Simulation summary

formula	system	method	remark	result
t-Hf0.5Zr0.5O2 (101) slab in vacuum (P42/nmc, 8 cation layers)	indexed on a 3.6 × 3.6 × 5.2 Å cell, Hf and Zr in alternate planes, with 4 × (O replaced by 2 F) on each face per 45 Å² cell	r2SCAN+rVV10	not checked against measurements; the film left that phase as it relaxed, and what it became depends on the search	mean bond length of O bound to 3 cations (at the face with the higher vacuum level) 2.06 Å; mean Bader charge of O bound to 3 cations (at the face with the higher vacuum level) -1.25 e; mean bond length of O bound to 4 cations (at the face with the higher vacuum level) 2.19 Å; mean Bader charge of O bound to 4 cations (at the face with the higher vacuum level) -1.33 e
free-standing (010) slab of monoclinic (P21/c) HfO2 with 6 cation layers	with 4 H2O taken up on each face per 26 Å² cell	r2SCAN+rVV10	not checked against measurements	mean bond length of O bound to 3 cations (at the surface) 2.09 Å; mean Bader charge of O bound to 3 cations (at the surface) -1.30 e; mean bond length of OH bound to 1 cation (at the surface) 2.06 Å; mean Bader charge of OH bound to 1 cation (at the surface) -0.67 e; mean bond length of OH bound to 2 cations (at the surface) 2.13 Å; mean Bader charge of OH bound to 2 cations (at the surface) -0.67 e
free-standing (010) slab of monoclinic (P21/c) ZrO2 with 6 cation layers	with 2 H2O taken up on each face per 27 Å² cell	r2SCAN+rVV10	not checked against measurements; sensitive to the arrangement of H	mean bond length of O bound to 3 cations (at the face with the higher vacuum level) 2.12 Å; mean Bader charge of O bound to 3 cations (at the face with the higher vacuum level) -1.31 e; mean bond length of OH bound to 1 cation (at the face with the higher vacuum level) 2.12 Å; mean Bader charge of OH bound to 1 cation (at the face with the higher vacuum level) -0.70 e; mean bond length of OH bound to 2 cations (at the face with the higher vacuum level) 2.15 Å; mean Bader charge of OH bound to 2 cations (at the face with the higher vacuum level) -0.68 e
free-standing wz-ZnO(0001) (bulk space group P6_3mc, thickness of 7 cation layers)	bare	r2SCAN+rVV10	not checked against measurements	mean bond length of O bound to 3 cations (at the polarization's negative face) 1.89 Å; mean Bader charge of O bound to 3 cations (at the polarization's negative face) -1.16 e